Simulation summary

Calculations on BaSrTa₂O₆ (barium strontium tantalum oxide) (Amm2, #38) (+2.4% uniaxial strain along [100]) with PBEsol (remark: doubtful: it includes the strain energy of another functional's geometry) yield an energy relative to the unstrained structure of 9.430 meV/atom. Calculations on NaNbO₃ (sodium niobium oxide) (Amm2, #38) with PBEsol yield a G_Hill of 45.65 GPa, a Hill-averaged Young's modulus of 124.7 GPa, a VRH Poisson's ratio of 0.366, a polycrystalline longitudinal sound velocity of 6.994 km s⁻¹ and an isotropic aggregate VS of 3.219 km s⁻¹. With PBEsol, we obtain for Ga₃PSb₂ (Imm2, #44) (-2.4% biaxial strain in the (010) plane) a lowest optical phonon frequency at Γ (imaginary shown as negative) of 51.94 cm-1. With PBEsol, we obtain for TiCrN₂ (titanium chromium nitride) (P4/mmm, #123) a DOS within ~0.2 eV of EF of 0.403 states/eV per atom, an average vF of 4.908 10⁵ m/s, a spin polarization near EF of 5.66 % and a largest single-site spin moment (m_max) of 2.036 μ_B.